Calculated properties

According to HSE06, LiAg2Ge in Fm-3m, cubic (r2SCAN lattice parameters and atomic positions) has a Sharvin conductance per unit area through the (001) plane of 0.647 ×10¹⁵ S/m², a Sharvin conductance per unit area through the (110) plane of 0.639 ×10¹⁵ S/m² and a Sharvin conductance per unit area through the (111) plane of 0.646 ×10¹⁵ S/m².

At the r2SCAN + SOC level, YSn2 in Cmcm, orthorhombic (structure optimized with r2SCAN, axes chosen so that b > a > c) shows a Sharvin conductance per unit area through the (001) plane of 0.540 ×10¹⁵ S/m², a Sharvin conductance per unit area through the (100) plane of 0.445 ×10¹⁵ S/m², a Sharvin conductance per unit area through the (010) plane of 0.370 ×10¹⁵ S/m², a Sharvin conductance per unit area through the (110) plane of 0.442 ×10¹⁵ S/m², a Sharvin conductance per unit area through the (101) plane of 0.478 ×10¹⁵ S/m² and a Sharvin conductance per unit area through the (011) plane of 0.540 ×10¹⁵ S/m².

At the r2SCAN level, hexagonal vanadium disilicide (r2SCAN lattice parameters and atomic positions) shows a Sharvin conductance per unit area through the (0001) plane of 0.406 ×10¹⁵ S/m², a Sharvin conductance per unit area through the (10-10) plane of 0.404 ×10¹⁵ S/m², a Sharvin conductance per unit area through the (11-20) plane of 0.409 ×10¹⁵ S/m² and a Sharvin conductance per unit area through the (10-11) plane of 0.437 ×10¹⁵ S/m².

At the PBEsol level, β′-AgZn in Pm-3m, cubic (r2SCAN lattice parameters and atomic positions) shows a Sharvin conductance per unit area through the (001) plane of 0.925 ×10¹⁵ S/m², a Sharvin conductance per unit area through the (110) plane of 0.902 ×10¹⁵ S/m² and a Sharvin conductance per unit area through the (111) plane of 0.955 ×10¹⁵ S/m².